Simulation summary

HSE gives MgHfFe4 (F-43m, #216) a N(E) within ~0.2 eV of EF of 0.518 states/eV per atom, a spin polarization near the Fermi level of -34.94 % and a maximum atom-resolved spin moment of 2.780 Bohr magnetons.
HSE predicts that CaScZn4 (F-43m, #216) (in the unit cell of CaYZn4) has a N(E) within ~0.2 eV of EF of 0.371 states/eV per atom.
SCAN predicts that PdAu3 (Pmm2, #25) (remark: doubtful) has a N(E) within ~0.2 eV of EF of 0.352 states/eV per atom and a Fermi-surface average of vF of 8.488 10⁵ m/s.
DFT-LDA gives ZrCdGa2 (P4/mmm, #123) a N(E) within ~0.2 eV of EF of 0.305 states/eV per atom.
vdW-DF3-opt1 gives ZrGaAl2 (I4/mmm, #139) (at 15 GPa) a N(E) within ~0.2 eV of EF of 0.293 states/eV per atom and a Fermi-surface average of vF of 6.778 10⁵ m/s.
r2SCAN+D3(BJ) predicts that ScInSb2Se2Te4 (Pm, #6) has a N(E) within ~0.2 eV of EF of 0.072 states/eV per atom.
r²SCAN predicts that SmTlSe2 (R-3m, #166) has a N(E) within ~0.2 eV of EF of 0.622 states/eV per atom, a Fermi-surface average of vF of 1.369 10⁵ m/s, a spin polarization near the Fermi level of 81.38 % and a maximum atom-resolved spin moment of 5.284 Bohr magnetons.
GGA-PBEsol predicts that YCo2Ag (P4/mmm, #123) (in the unit cell of ScCo2Ag) has a N(E) within ~0.2 eV of EF of 0.964 states/eV per atom, a Fermi-surface average of vF of 2.579 10⁵ m/s, a spin polarization near the Fermi level of -80.51 % and a maximum atom-resolved spin moment of 0.914 Bohr magnetons.
WC predicts that RuPt (P4/nmm, #129) has a N(E) within ~0.2 eV of EF of 0.871 states/eV per atom and a Fermi-surface average of vF of 5.311 10⁵ m/s.
r2SCAN+SOC predicts that TiNb2Ru5Al2 (P4/mmm, #123) has a N(E) within ~0.2 eV of EF of 0.376 states/eV per atom.
GGA-PBEsol predicts that molybdenum (Fddd, #70) has a N(E) within ~0.2 eV of EF of 0.739 states/eV per atom and a Fermi-surface average of vF of 5.151 10⁵ m/s.
r2SCAN+SOC predicts that IrAgTe4 (P2/m, #10) (at 1 GPa) has a N(E) within ~0.2 eV of EF of 0.323 states/eV per atom.
r²SCAN predicts that Ir2CuZn4 (Cmmm) has a N(E) within ~0.2 eV of EF of 0.231 states/eV per atom.
vdW-DF3-opt1 gives Sc2FeCuCo4C2 (I4/mmm) (at 8 GPa) a N(E) within ~0.2 eV of EF of 0.559 states/eV per atom.
AM05 predicts that Hf2Ti2C3 (I4/mmm) (on the lattice of Hf2Mo2C3) has a N(E) within ~0.2 eV of EF of 0.428 states/eV per atom.
rVV10 gives V4AuSnC2 (P-6m2, #187) a N(E) within ~0.2 eV of EF of 0.736 states/eV per atom.